First-principles data

* amorphous-phase TiO2, reaction Ti-O + H2 → Ti-H + H-O of one molecule with one Ti-O bond, at one 1.83 Å bond picked for a low transition state, with the attacked Ti bonded to 6 O, and the leaving O to 2 Ti at an angle of 146° to the bond, before the molecule comes: r2SCAN+rVV10 (remark: a learned potential made the glass) Bader charge on the attacked Ti atom 2.32 e, Bader charge on the leaving O atom -1.08 e